crystal  space group  case  theory  upper cut-off frequency enclosing 50% of the integrated spectral thermal conductivity κ(ω) [cm^-1]  upper cut-off frequency enclosing 90% of the integrated spectral thermal conductivity κ(ω) [cm^-1]
Ca2Mg2CuP3  P63/mmc  at 600 K  r2SCAN  86  189